DFT results

Fe6BSi2 in P-62m, (0001) in-plane biaxial strain of -1.5% / DFT (r2SCAN) / density of states within about 0.2 eV of the Fermi level 0.370 states/eV per atom / spin polarisation near the Fermi level -54.30 % / largest spin moment on one atom 2.495 μB / energy relative to the unstrained cell 5.175 meV/atom / mean in-plane stress, positive in tension -5.166 GPa
Sn3TeS3Se2 in P3m1 / r2SCAN+D3(BJ) / density 5.332 g/cm³ / mean distance to the nearest neighbour 2.661 Å / lattice constant a 3.779 Å / lattice constant c 18.58 Å / mean distance from the Sn site to its 6 nearest neighbours 2.686 Å